- quartz (SiO2) (P3_221), sodium interstitial complexed with carbon at the oxygen position, in the q = -1 charge state: DFT-r2SCAN (remark: such values missed their lab check) initial-state O 1s binding-energy shift from the perfect crystal (one atom 4.3 Å from the defect's centre) -0.16 eV, initial-state O 1s binding-energy shift from the perfect crystal (one atom 4.4 Å from the defect's centre) -1.17 eV, initial-state O 1s binding-energy shift from the perfect crystal (one atom 4.5 Å from the defect's centre) -0.08 eV, initial-state O 1s binding-energy shift from the perfect crystal (one atom 5.3 Å from the defect's centre) -1.24 eV